Simulation summary

In3N2Sb (P31m) (-1% uniaxial strain along [0001]) was studied in vdW-DF-C09, where its average DOS within approximately ±0.4 eV of the Fermi level equals 0.213 states/eV per atom.
Within r²SCAN0, ordered Sn0.5Ge0.5Se0.25Te0.75 (Pm) (+1.6% uniaxial strain along [010], other dimensions held) is found to have a theoretical E_g (direct) of 1.616 eV.
Within PET-OMAD-S (machine-learned potential), Cd4SSeTe2 (Cmmm) is found to have a volume of 24.2 Å^3/atom.
MgPt2Si2 (magnesium platinum silicide) (Cmcm) (on the lattice of MgNi2Si2) was studied in r²SCAN, where its average DOS within approximately ±0.4 eV of the Fermi level equals 0.251 states/eV per atom.
Within r²SCAN, the Hg-Al compound Hg2Al3 (P-3m1) is found to have a volume of 20.9 Å^3/atom.
Within r²SCAN, the Sc-Pt-Cu compound Sc2PtCu2 (I4/mmm) (-2.4% uniaxial strain along [110]) is found to have a volume of 15.8 Å^3/atom.
PbSnGe3Si (Cc) was studied in SevenNet-0 (machine-learned potential), where its Hill shear modulus equals 12.31 GPa, its polycrystalline Young's modulus (Hill) equals 34.09 GPa, its maximum zone-centre phonon frequency ω_max of the modelled cell equals 342.8 cm⁻¹, its ΔE relative to the Cm ordered structure (71% unlike pairs) equals 3.957 meV atom⁻¹, its Poisson's ratio from the Hill-averaged bulk and shear moduli equals 0.384 and its speed of sound (longitudinal, polycrystalline) equals 3.426 km/s.
Within r²SCAN, In4ZnP4Se (R3m) is found to have a volume of 25.2 Å^3/atom.